Relaxed structures from a DFT study of Bi on As's site at the As core of the perfect 60° dislocation in GaAs (F-43m)

They can include metastable forms and reference structures, such as a clean host or a free molecule. Learned potentials proposed many of the starting structures, and made any amorphous part.

The defect in the dipole's cell (As287BiGa288), relaxed in r2SCAN:
576
Lattice="18.9511 -19.7375 -0.8986 22.6495 19.7375 0.508 0 0 16.0337" pbc="T T T"
As 24.826 -0.432 -0.225
As 23.018 -3.705 0.017
Ga 18.339 -2.88 0.004
Ga 25.323 -2.868 0.018
Ga 23.182 -6.168 0.144
As 16.104 -3.755 0.091
As 20.645 -16.86 0.209
Ga 23.024 -16.021 0.202
As 23.19 -13.554 0.235
As 25.607 -10.265 0.232
Ga 20.929 -9.45 0.224
As 20.877 -6.99 0.166
As 27.96 -6.917 0.209
Ga 16.271 -6.196 0.226
As 30.338 -3.433 0.191
Ga 16.125 -16.037 0.268
As 16.279 -13.583 0.327
Ga 25.552 -12.755 0.252
Ga 18.582 -12.741 0.266
As 18.627 -10.286 0.268
Ga 27.954 -9.435 0.272
Ga 30.301 -5.99 0.274
Ga 14.072 -9.483 0.387
As 14.015 -7.061 0.393
Ga 11.641 -3.034 0.41
As 11.124 -0.658 0.355
As 11.789 -10.294 0.51
Ga 32.876 -2.738 0.495
Ga 9.483 -6.416 0.596
As 7.16 -7.06 0.721
As 9.479 -4.043 0.699
As 40.423 -0.438 0.665
As 33.501 -0.318 0.739
Ga 35.912 0.444 0.694
As 36.463 2.865 0.838
Ga 5.167 -2.863 0.865
Ga 8.007 0.449 0.865
As 5.654 -0.428 1.047
Ga 1.193 0.443 1.05
Ga 32.139 3.97 1.008
Ga 34.448 7.039 0.961
As 8.799 2.81 1.095
As 29.903 3.111 1.143
As 32.133 6.358 1.06
Ga 27.562 7.072 1.239
Ga 29.812 10.272 1.161
Ga 11.364 3.457 1.26
As 11.314 6.008 1.25
Ga 13.652 6.925 1.329
As 13.657 9.447 1.276
As 27.52 9.49 1.256
Ga 16.002 10.272 1.35
Ga 25.329 13.587 1.338
Ga 25.445 3.742 1.412
As 18.405 6.153 1.409
As 25.313 6.186 1.353
Ga 20.71 6.982 1.404
As 20.668 9.443 1.376
Ga 22.972 10.28 1.35
As 23.025 12.737 1.379
As 16.063 12.76 1.355
Ga 18.424 13.556 1.397
As 25.498 16.04 1.415
As 16.253 2.834 1.467
As 23.211 2.86 1.505
Ga 18.555 3.687 1.495
As 18.62 16.02 1.459
Ga 20.995 16.863 1.466
As 14.455 -0.544 1.556
Ga 16.683 0.386 1.674
Ga 23.623 0.422 1.735
As 21.369 -0.439 1.754
As 28.275 -0.356 1.775
As 19.523 -3.716 2.03
Ga 21.797 -2.88 1.991
As 26.606 -3.654 2.066
Ga 14.935 -2.933 2.077
Ga 28.95 -2.768 2.123
Ga 30.269 0.906 2.067
Ga 19.538 -16.022 2.222
Ga 22.041 -12.731 2.241
As 22.095 -10.265 2.23
Ga 24.423 -9.446 2.226
As 17.424 -7.015 2.229
As 24.39 -6.971 2.164
Ga 19.701 -6.17 2.162
Ga 26.717 -6.133 2.188
As 17.202 -16.885 2.259
As 19.712 -13.564 2.262
Ga 15.184 -12.731 2.345
As 29.119 -10.314 2.295
Ga 17.486 -9.461 2.277
As 31.476 -6.885 2.309
As 15.203 -10.298 2.375
Ga 12.87 -6.264 2.412
As 12.75 -3.85 2.4
Ga 10.643 -9.526 2.538
Ga 33.854 -6.122 2.455
As 34.014 -3.637 2.506
As 10.615 -7.129 2.595
Ga 36.45 -2.864 2.569
As 36.967 -0.433 2.687
Ga 39.348 0.42 2.677
Ga 6.056 -6.232 2.751
Ga 8.446 -3.25 2.753
Ga 32.57 0.731 2.787
As 6.127 -3.805 2.851
Ga 35.465 3.786 2.862
As 35.543 6.208 2.943
Bi 9.086 -0.677 3.016
As 2.27 -0.415 3.046
As 33.173 3.086 2.981
Ga 4.649 0.448 3.086
As 5.203 2.873 3.106
Ga 7.647 3.628 3.137
Ga 30.998 7.115 3.088
As 30.967 9.516 3.144
Ga 28.761 3.906 3.165
As 7.758 6.121 3.161
As 28.719 6.312 3.227
Ga 10.139 6.895 3.235
As 12.667 2.7 3.314
As 24.107 9.45 3.348
Ga 12.488 10.321 3.26
Ga 26.387 10.294 3.277
As 26.411 12.726 3.326
As 26.598 2.915 3.423
Ga 14.986 3.637 3.428
As 14.879 6.125 3.357
As 21.881 6.158 3.413
Ga 17.207 6.968 3.4
Ga 24.159 7.003 3.361
As 17.18 9.445 3.363
Ga 19.509 10.264 3.381
As 19.572 12.729 3.398
Ga 21.901 13.564 3.394
Ga 24.433 16.889 3.439
Ga 13.221 0.233 3.477
As 19.767 2.858 3.523
Ga 22.04 3.703 3.494
As 22.097 16.022 3.459
As 17.909 -0.444 3.729
Ga 20.166 0.412 3.716
Ga 27.045 0.5 3.726
As 24.826 -0.431 3.783
As 23.018 -3.705 4.025
Ga 18.339 -2.879 4.012
Ga 25.323 -2.867 4.026
As 16.104 -3.757 4.099
As 20.646 -16.86 4.218
Ga 23.025 -16.02 4.218
As 23.19 -13.553 4.245
As 25.607 -10.266 4.24
Ga 20.929 -9.45 4.232
As 20.877 -6.99 4.174
As 27.959 -6.916 4.217
Ga 16.271 -6.196 4.233
Ga 23.182 -6.167 4.152
As 30.338 -3.433 4.199
Ga 16.125 -16.037 4.276
As 16.279 -13.583 4.335
Ga 25.553 -12.756 4.26
Ga 18.582 -12.74 4.274
As 18.626 -10.285 4.276
Ga 27.954 -9.435 4.28
Ga 30.301 -5.989 4.282
Ga 14.072 -9.482 4.393
As 14.015 -7.061 4.397
Ga 11.681 -3.023 4.447
As 11.79 -10.294 4.519
Ga 32.876 -2.738 4.503
As 11.297 -0.642 4.544
Ga 9.491 -6.382 4.641
As 7.169 -7.047 4.731
As 40.422 -0.437 4.671
As 33.5 -0.317 4.747
Ga 35.911 0.444 4.702
As 9.498 -4.002 4.751
As 36.463 2.866 4.846
Ga 5.173 -2.848 4.889
Ga 32.139 3.97 5.016
Ga 34.448 7.039 4.968
As 5.688 -0.424 5.106
Ga 1.192 0.442 5.055
As 32.133 6.358 5.068
Ga 8.1 0.413 5.196
As 8.815 2.803 5.178
As 29.903 3.112 5.152
Ga 27.564 7.076 5.249
Ga 29.818 10.282 5.172
Ga 11.363 3.462 5.281
As 11.317 6.012 5.261
Ga 13.653 6.928 5.337
As 13.658 9.449 5.285
As 27.525 9.496 5.265
Ga 25.331 13.59 5.349
Ga 25.446 3.745 5.421
As 18.407 6.156 5.418
As 25.315 6.189 5.362
Ga 20.712 6.985 5.413
As 20.67 9.445 5.385
Ga 16.003 10.273 5.358
Ga 22.974 10.282 5.36
As 23.027 12.739 5.389
As 16.064 12.761 5.364
Ga 18.424 13.557 5.405
As 25.505 16.043 5.429
As 16.26 2.835 5.475
As 23.212 2.862 5.514
Ga 18.558 3.691 5.502
As 18.62 16.02 5.466
Ga 20.994 16.863 5.473
As 14.515 -0.542 5.589
Ga 16.726 0.392 5.708
Ga 23.624 0.424 5.744
As 21.369 -0.437 5.764
As 28.275 -0.356 5.783
As 19.524 -3.716 6.038
Ga 21.798 -2.877 5.999
As 26.606 -3.653 6.075
Ga 14.951 -2.936 6.096
Ga 28.95 -2.768 6.131
Ga 30.269 0.906 6.075
Ga 19.537 -16.022 6.23
Ga 22.04 -12.729 6.25
As 22.094 -10.264 6.238
Ga 24.423 -9.446 6.234
As 17.425 -7.014 6.237
As 24.39 -6.971 6.172
Ga 19.701 -6.17 6.17
Ga 26.717 -6.133 6.197
As 17.201 -16.885 6.266
As 19.711 -13.563 6.27
As 29.119 -10.311 6.305
Ga 17.486 -9.46 6.285
As 31.476 -6.883 6.318
Ga 15.184 -12.731 6.353
As 15.203 -10.297 6.382
Ga 12.885 -6.282 6.431
As 12.773 -3.874 6.425
Ga 10.646 -9.535 6.55
Ga 33.854 -6.121 6.463
As 34.013 -3.636 6.514
As 10.628 -7.14 6.614
Ga 36.45 -2.863 6.577
As 36.967 -0.434 6.694
Ga 39.348 0.421 6.684
Ga 6.079 -6.207 6.759
Ga 8.47 -3.093 6.787
Ga 32.569 0.731 6.794
As 6.166 -3.774 6.861
Ga 35.465 3.787 6.87
As 33.173 3.085 6.989
As 35.543 6.208 6.951
As 9.065 -0.728 7.139
As 2.244 -0.414 7.063
Ga 4.614 0.444 7.095
As 5.201 2.871 7.119
Ga 30.998 7.115 7.096
Ga 7.644 3.663 7.166
Ga 28.762 3.905 7.174
As 7.754 6.145 7.182
As 28.719 6.312 7.235
Ga 10.14 6.899 7.245
As 30.968 9.515 7.153
As 12.67 2.704 7.317
Ga 12.488 10.323 7.269
Ga 26.396 10.308 7.285
As 26.429 12.744 7.335
Ga 13.15 0.23 7.428
As 26.599 2.916 7.431
Ga 14.992 3.634 7.434
As 14.879 6.122 7.365
As 21.885 6.163 7.422
Ga 17.206 6.967 7.408
Ga 24.163 7.009 7.37
As 17.179 9.444 7.371
As 24.115 9.458 7.356
Ga 19.508 10.263 7.39
As 19.57 12.729 7.407
Ga 21.898 13.563 7.403
Ga 24.426 16.889 7.448
As 19.77 2.86 7.532
Ga 22.042 3.707 7.503
As 22.092 16.021 7.469
Ga 20.18 0.415 7.736
Ga 27.045 0.5 7.735
As 17.928 -0.446 7.754
As 24.826 -0.43 7.792
As 23.018 -3.703 8.033
Ga 18.349 -2.882 8.025
Ga 25.324 -2.866 8.035
As 16.115 -3.759 8.115
As 20.641 -16.858 8.228
Ga 23.02 -16.018 8.223
Ga 20.929 -9.448 8.24
As 20.877 -6.988 8.182
As 27.959 -6.915 8.226
Ga 16.277 -6.198 8.246
Ga 23.181 -6.165 8.159
As 30.337 -3.432 8.207
Ga 16.124 -16.037 8.283
As 16.278 -13.583 8.342
As 23.188 -13.55 8.255
Ga 18.581 -12.74 8.281
Ga 25.547 -12.744 8.276
As 18.626 -10.284 8.283
As 25.604 -10.258 8.252
Ga 27.954 -9.433 8.29
Ga 30.3 -5.989 8.291
Ga 14.077 -9.49 8.406
As 14.025 -7.07 8.415
Ga 11.657 -3.025 8.437
As 11.159 -0.645 8.433
As 11.793 -10.298 8.53
Ga 32.875 -2.738 8.511
Ga 9.481 -6.373 8.635
As 7.166 -7.049 8.739
As 40.412 -0.437 8.684
Ga 35.909 0.443 8.708
As 9.479 -3.99 8.751
As 33.499 -0.318 8.754
Ga 5.171 -2.853 8.889
As 36.462 2.864 8.853
Ga 32.14 3.969 9.025
Ga 34.449 7.036 8.979
As 5.699 -0.434 9.088
Ga 8.126 0.331 9.098
Ga 1.178 0.445 9.069
As 32.134 6.357 9.076
As 8.817 2.748 9.156
As 29.904 3.112 9.16
Ga 29.817 10.281 9.179
Ga 11.357 3.449 9.282
As 11.315 6.003 9.268
Ga 13.651 6.923 9.345
Ga 27.564 7.077 9.257
As 13.657 9.446 9.293
As 27.525 9.497 9.273
Ga 25.447 3.746 9.43
As 18.406 6.152 9.426
As 25.316 6.19 9.37
Ga 20.711 6.983 9.421
As 20.67 9.444 9.393
Ga 16.001 10.271 9.367
Ga 22.974 10.282 9.368
As 23.028 12.738 9.396
As 16.062 12.76 9.372
Ga 18.422 13.556 9.414
Ga 25.333 13.59 9.355
As 25.504 16.042 9.434
As 16.255 2.833 9.483
As 23.213 2.863 9.523
Ga 18.556 3.686 9.51
As 18.617 16.02 9.475
Ga 20.99 16.863 9.483
As 14.455 -0.549 9.566
Ga 16.681 0.384 9.696
As 21.376 -0.438 9.779
As 28.275 -0.355 9.792
Ga 23.629 0.425 9.757
Ga 21.802 -2.879 10.01
As 19.529 -3.717 10.051
As 26.607 -3.652 10.083
Ga 14.941 -2.932 10.097
Ga 28.951 -2.767 10.14
Ga 30.269 0.906 10.083
Ga 19.532 -16.018 10.237
As 22.093 -10.261 10.246
Ga 24.419 -9.435 10.241
As 17.429 -7.016 10.249
As 24.388 -6.963 10.18
Ga 19.705 -6.171 10.181
Ga 26.717 -6.131 10.205
As 17.197 -16.884 10.275
As 19.708 -13.561 10.279
Ga 22.036 -12.726 10.257
As 29.118 -10.315 10.311
Ga 17.489 -9.462 10.295
As 31.475 -6.886 10.326
Ga 15.186 -12.735 10.363
As 15.207 -10.302 10.394
Ga 12.877 -6.271 10.431
As 12.759 -3.859 10.421
Ga 33.852 -6.122 10.471
As 34.011 -3.637 10.523
Ga 10.644 -9.526 10.553
As 10.619 -7.128 10.611
Ga 36.447 -2.864 10.586
As 36.959 -0.433 10.704
Ga 39.337 0.422 10.693
Ga 6.076 -6.207 10.767
Ga 8.467 -3.099 10.798
Ga 32.57 0.73 10.803
As 6.161 -3.774 10.866
Ga 35.466 3.782 10.878
As 33.174 3.084 10.997
As 35.546 6.202 10.958
As 9.062 -0.733 11.104
As 2.26 -0.413 11.06
Ga 4.639 0.44 11.089
As 5.199 2.868 11.121
Ga 7.648 3.628 11.15
Ga 30.999 7.115 11.104
Ga 28.762 3.906 11.182
As 7.756 6.122 11.177
As 28.72 6.313 11.243
As 30.968 9.516 11.161
As 12.668 2.702 11.325
Ga 10.137 6.892 11.25
Ga 12.487 10.32 11.276
Ga 26.395 10.306 11.294
As 26.427 12.742 11.342
Ga 13.155 0.23 11.445
As 26.599 2.916 11.44
Ga 14.988 3.634 11.442
As 14.878 6.122 11.373
As 21.883 6.161 11.43
Ga 17.206 6.966 11.416
Ga 24.162 7.008 11.378
As 17.179 9.443 11.379
As 24.114 9.457 11.364
Ga 19.508 10.263 11.397
As 19.571 12.729 11.415
Ga 21.9 13.564 11.41
As 19.767 2.858 11.54
Ga 22.041 3.705 11.511
As 22.094 16.022 11.475
Ga 24.428 16.89 11.452
As 17.904 -0.447 11.747
Ga 20.163 0.412 11.737
Ga 27.048 0.501 11.745
As 24.829 -0.43 11.803
As 23.02 -3.704 12.045
Ga 18.341 -2.88 12.031
Ga 25.326 -2.867 12.045
As 16.107 -3.757 12.118
As 20.639 -16.858 12.231
Ga 23.017 -16.017 12.225
As 20.878 -6.989 12.193
As 27.959 -6.915 12.233
Ga 23.183 -6.165 12.172
As 30.338 -3.433 12.216
Ga 16.124 -16.038 12.295
As 23.187 -13.55 12.258
Ga 18.581 -12.74 12.293
Ga 25.545 -12.74 12.264
As 18.627 -10.285 12.295
As 25.603 -10.255 12.251
Ga 20.929 -9.449 12.25
Ga 27.954 -9.434 12.295
Ga 16.274 -6.197 12.251
Ga 30.301 -5.989 12.299
As 16.279 -13.584 12.354
Ga 14.075 -9.487 12.411
As 14.02 -7.065 12.415
Ga 11.651 -3.025 12.442
As 11.148 -0.648 12.412
As 11.793 -10.302 12.528
Ga 32.875 -2.738 12.521
Ga 9.478 -6.376 12.64
As 7.164 -7.052 12.746
As 40.412 -0.437 12.685
Ga 35.909 0.443 12.722
As 9.474 -3.993 12.76
As 33.498 -0.318 12.765
Ga 5.165 -2.855 12.893
As 36.462 2.864 12.864
Ga 32.14 3.968 13.033
Ga 34.45 7.033 12.982
As 5.699 -0.437 13.093
Ga 8.125 0.334 13.06
Ga 1.177 0.445 13.063
As 32.134 6.356 13.084
As 8.815 2.75 13.157
As 29.904 3.11 13.168
Ga 29.816 10.278 13.187
Ga 11.355 3.449 13.288
As 11.314 6.003 13.275
Ga 27.563 7.076 13.265
As 13.657 9.445 13.301
As 27.524 9.495 13.282
Ga 25.446 3.744 13.438
As 18.405 6.152 13.434
As 25.314 6.189 13.378
Ga 13.651 6.922 13.353
Ga 20.71 6.982 13.429
As 20.669 9.443 13.401
Ga 16.001 10.271 13.374
Ga 22.973 10.281 13.376
As 23.026 12.737 13.404
As 16.062 12.759 13.38
Ga 18.422 13.555 13.422
Ga 25.331 13.588 13.363
As 25.499 16.04 13.44
As 16.253 2.832 13.49
As 23.212 2.862 13.531
Ga 18.555 3.686 13.519
As 18.617 16.019 13.483
Ga 20.991 16.862 13.488
As 14.448 -0.547 13.58
Ga 16.677 0.383 13.702
As 21.368 -0.438 13.781
As 28.276 -0.357 13.801
Ga 23.623 0.423 13.762
Ga 21.798 -2.878 14.018
As 19.524 -3.716 14.057
As 26.607 -3.654 14.093
Ga 14.937 -2.933 14.103
Ga 28.951 -2.769 14.149
Ga 30.269 0.906 14.094
Ga 19.537 -16.022 14.247
As 24.391 -6.971 14.19
Ga 19.702 -6.17 14.189
Ga 26.718 -6.134 14.214
As 17.201 -16.885 14.285
As 19.712 -13.564 14.288
Ga 22.04 -12.73 14.266
As 22.095 -10.265 14.256
As 29.119 -10.311 14.319
Ga 17.487 -9.46 14.303
Ga 24.423 -9.446 14.251
As 17.425 -7.014 14.256
As 31.477 -6.884 14.334
Ga 15.184 -12.731 14.372
As 15.203 -10.298 14.402
Ga 12.877 -6.275 14.436
As 12.755 -3.862 14.423
Ga 33.854 -6.121 14.48
As 34.014 -3.637 14.531
Ga 10.647 -9.543 14.553
As 10.626 -7.15 14.603
Ga 36.45 -2.864 14.595
As 36.967 -0.434 14.713
Ga 39.349 0.42 14.704
Ga 6.073 -6.216 14.776
Ga 8.45 -3.108 14.802
Ga 32.57 0.732 14.814
As 6.15 -3.783 14.87
Ga 35.465 3.787 14.888
As 33.173 3.086 15.006
As 35.543 6.208 14.968
As 9.048 -0.735 15.066
As 2.24 -0.414 15.059
Ga 4.604 0.445 15.076
As 5.196 2.872 15.123
Ga 7.636 3.675 15.129
Ga 30.997 7.112 15.112
Ga 28.762 3.903 15.19
As 7.75 6.153 15.171
As 30.966 9.512 15.168
As 12.669 2.702 15.332
As 28.718 6.31 15.251
Ga 10.14 6.898 15.256
Ga 12.488 10.322 15.284
Ga 26.393 10.304 15.302
As 26.598 2.914 15.448
As 14.877 6.121 15.382
As 21.882 6.16 15.438
Ga 17.205 6.965 15.424
Ga 24.161 7.007 15.386
As 17.178 9.443 15.388
As 24.112 9.455 15.372
Ga 19.507 10.262 15.406
As 19.569 12.728 15.423
As 26.423 12.739 15.351
Ga 21.898 13.563 15.418
Ga 13.154 0.233 15.466
As 19.766 2.859 15.549
Ga 14.99 3.634 15.451
Ga 22.039 3.704 15.519
As 22.091 16.021 15.483
Ga 24.424 16.887 15.459
Ga 20.163 0.413 15.743
As 17.905 -0.446 15.753
Ga 27.045 0.499 15.752
